DFT results

Formula  System  Method  Remark  Apparent barrier (transition state vs. separated reactants) [eV]  E_TS − E_IS, with the adsorbed state as initial state (IS) [eV]  Reaction energy from the separated reactants to the adsorbed products [eV]  ΔE_rxn (separated reactants → separated products) [eV]
amorphous Si3N4 with 4.3 NH2 and 4.3 NH per nm²  reaction [C2H3O2]* + Mo(CO)6 → [C2H3O2]Mo(CO)5* + CO at a full inhibitor layer of acetic acid (bound by AcOH + NH2* → C2H3O2* + NH3; 4.3 per nm²), less one molecule per cell,, 1.16 nm² cell  HSE06-D3(BJ)//r²SCAN+rVV10  not checked against measurements; its edge-sharing tetrahedra may be unusually reactive; one patch of a glass that a learned potential made; the slab has a lower form  0.63  1.28  0.02  0.21